Simulation summary

cobalt monoxide (space group R-3m, #166) | r2SCAN+U | mass density 5.42 g/cm^3 | decomposition energy (negative if stable) 319 meV/atom | N(EF) 0.39 per eV per atom [experimental value: CoO (Fm-3m): density 6.39 g/cm³ (293 K)]
BaIn2As2 (space group P63/mmc, #194) | PBE | mass density 5.51 g/cm^3 | decomposition energy (negative if stable) -19 meV/atom | cohesive energy (E_coh) 3.12 eV per atom | N(EF) 0.004 per eV per atom
LaBeSiSb (space group P4/nmm, #129) | r2SCAN+rVV10 | mass density 5.66 g/cm^3 | cohesive energy (E_coh) 4.51 eV per atom | N(EF) 0.263 per eV per atom
CeRhBi (space group Pnma, #62) | PBE | mass density 9.96 g/cm^3 | decomposition energy (negative if stable) -84 meV/atom | cohesive energy (E_coh) 4.95 eV per atom
RbV(AsO4)2 (space group C2/m, #12) | r2SCAN | mass density 3.73 g/cm^3 | decomposition energy (negative if stable) 56 meV/atom | cohesive energy (E_coh) 4.57 eV per atom
M-fergusonite lutetium niobate | PBEsol | mass density 7.86 g/cm^3
SbTe (space group P-3m1, #164) | r2SCAN+D4 | mass density 6.34 g/cm^3 | decomposition energy (negative if stable) 3 meV/atom | N(EF) 0.02 per eV per atom
MgCN3H3 (space group P63/m) | r2SCAN | mass density 2.15 g/cm^3 | decomposition energy (negative if stable) 22 meV/atom | cohesive energy (E_coh) 4.36 eV per atom